Task: estimate the r²SCAN+rVV10 result for Ti2Au5As2 in Cm.
Answer: mass per unit volume 12.92 g/cm³, energy above the lowest-energy combination of other phases 50 meV/atom, cohesive energy 4.32 eV per atom and Fermi-level density of states 0.44 per eV per atom

Task: estimate the r²SCAN result for LiAl5S8 in F-43m.
Answer: G 43 GPa and Young's modulus (Y) 110 GPa

Q: What does r²SCAN give for Ti2Nb3Te4 in C2/m?
A: The compression modulus is 78 GPa.

Task: estimate the r²SCAN+rVV10 result for V2O5 in P2 (no spin).
Answer: mass per unit volume 3.74 g/cm³ and cohesive energy 5.87 eV per atom
Experimentally, V2O5 (Pmmn) has a cohesive energy of 5.6292 eV per atom (0 K). Experimentally, V2O5 (orthorhombic, Pmmn) has a density of 3.36 g/cm³.